Q: What does r2SCAN meta-GGA give for MgHg2 (C2/m)?
A: The density of states within about 0.2 eV of the Fermi level is 0.299 states/eV per atom.

Task: estimate the r2SCAN+SOC result for SnCuO2 (P4mm) (remark: doubtful).
Answer: density of states within about 0.2 eV of the Fermi level 0.296 states/eV per atom

Q: What does DFT-LDA give for ZrTe2 (P-3m1)?
A: The density of states within about 0.2 eV of the Fermi level is 0.345 states/eV per atom and the mean Fermi velocity is 5.395 10⁵ m/s.

Task: estimate the DFT (PBEsol) result for Hg2In (I4/mmm).
Answer: density of states within about 0.2 eV of the Fermi level 0.346 states/eV per atom and mean Fermi velocity 13.05 10⁵ m/s

Q: What does r2SCAN meta-GGA give for a ScRuGe(10-10) slab (P-62m) (d_slab = 5.9 Å)?
A: The density of states within about 0.2 eV of the Fermi level is 0.750 states/eV per atom.

Q: What does DFT (PBEsol) give for the (101) surface of θ-Al2Cu (I4/mcm) (7.5 Å film)?
A: The density of states within about 0.2 eV of the Fermi level is 0.330 states/eV per atom.

Task: estimate the DFT (PBE) result for the (100) surface of LaNi2P2 (I4/mmm) (8.0 Å film).
Answer: density of states within about 0.2 eV of the Fermi level 0.708 states/eV per atom

Q: What does DFT (PBE) give for a NiFe(100) slab (C2/m) (d_slab = 8.2 Å)?
A: The density of states within about 0.2 eV of the Fermi level is 1.087 states/eV per atom, the spin polarisation near the Fermi level is -70.42 % and the largest spin moment on one atom is 2.833 μB.